{"formula": "Co₃Pd₈(312̄) surface", "sg": "#12", "xc": "r2SCAN", "work function Φ [eV]": 4.92}
{"formula": "ordered Sr₀.₅Ca₀.₅Al₂", "sg": "#216", "xc": "r2SCAN", "density [g/cm³]": 2.92, "formation energy with respect to competing phases [meV atom⁻¹]": 18, "energy of cohesion [eV atom⁻¹]": 3.35, "electronic density of states at the Fermi level N(E_F) [per eV per atom]": 0.44}